{"compound": "SnGa2Au2(0001) surface", "space_group": "P63/mmc, hexagonal", "system": "6.4 Å film", "method": "PBEsol", "surface energy [J m-2]": 0.84}
{"compound": "AgTi2(100) surface", "space_group": "I4/mmm, tetragonal", "system": "7.3 Å film", "method": "HSEsol", "remark": "doubtful: it includes the strain energy of another functional's geometry", "surface energy [J m-2]": 2.26}